First-principles data

Cu (111) [Fm3̄m]/C (111) [Fd3̄m] contact, coincidence cell 3; r²SCAN+rVV10 with HSE06 band edges (remark: this method failed a lab check: a barrier's change between two metals on one substrate); electron barrier height: 4.37 eV; hole barrier height: 0.934 eV [measured: Cu on C (diamond): Schottky barrier for holes 1.5 eV (film, (100) face, 298 to 973 K, B-doped about 1e17 cm-3, I-V thermionic emission fit)]
CdS (110) [F4̄3m]/TiNiSn (110) [F4̄3m] interface; r²SCAN+rVV10 with HSE06 band edges; barrier height for holes going from CdS to TiNiSn: -1.51 eV; barrier height for electrons going from TiNiSn to CdS: 0.00337 eV
RhSi on InGaP₂ (001); r²SCAN with HSE06 band edges (remark: this method failed a lab check: a barrier's change between two contacts on one III–V crystal; this method failed a lab check: a barrier's change between two nitrides or other such compounds on Si or Ge); electron barrier height: 0.890 eV; hole barrier height: 0.843 eV
Cu (110) [Fm3̄m]/AlSb (110) [F4̄3m]; r²SCAN+rVV10; shortest nearest-neighbour distance across the interface: 2.47 Å; interface dipole barrier: 0.157 eV
CdF₂ (110) [Fm3̄m]/CuGaS₂ (110) [I4̄2d]; r²SCAN+rVV10; interface separation energy: 1.12 J m-2; shortest nearest-neighbour distance across the interface: 1.86 Å; interface dipole barrier: -1.19 eV
Lu₃Zr₄O₁₂ (space group R3, no. 146); r2SCAN; mean atomic volume: 13 Å³ per atom
Fm-3m Ir(100) on P4/nmm LiOH(001); r²SCAN+rVV10 (remark: this method failed a lab check: work of separation); interface separation energy: 0.566 J m-2
P42/mnm RuO2(110) on Fm-3m MgO(100); r²SCAN+rVV10; shortest nearest-neighbour distance across the interface: 2.07 Å; interface dipole barrier: 1.28 eV
Sc₂Ti₂Cu₂O (space group I4/mmm, no. 139); r2SCAN; formation energy from the elements: -1.0 eV per atom
monolayer GaTe/graphite interface; r²SCAN+rVV10; unrelaxed interfacial cleavage energy: 0.267 J m-2; interface distance d: 3.65 Å; WF of the contact: 4.31 eV; vacuum level change (sheet-covered minus bare surface): 0.254 eV
SiO₂ (101̄0) [P3₂21]/4H SiC (112̄0) interface; r²SCAN+rVV10 with HSE06 band edges; barrier height for holes going from SiO₂ to SiC: -2.97 eV; barrier height for electrons going from SiC to SiO₂: 1.75 eV
Ru (0001) [P6₃/mmc]/Pb₂OClF (001) [Cmme]; r²SCAN+rVV10; shortest nearest-neighbour distance across the interface: 2.09 Å; interface dipole barrier: 0.493 eV
YScO3 (space group R-3); r2SCAN; formation energy from the elements: -3.8 eV per atom
Ho₃Pt₂Al₄ (space group P6̄, no. 174); r2SCAN; formation energy from the elements: -1.0 eV per atom
Ni₃C (101̄4) [R3̄c]/Li₃Sb (110) [Fm3̄m]; r²SCAN+rVV10; shortest nearest-neighbour distance across the interface: 2.22 Å; interface dipole barrier: 0.825 eV
GaAs (100) [F4̄3m]/AgCuS (110) [Cmcm], coincidence cell 3; r²SCAN+rVV10; interface separation energy: 0.956 J m-2; shortest nearest-neighbour distance across the interface: 2.36 Å; interface dipole barrier: 0.266 eV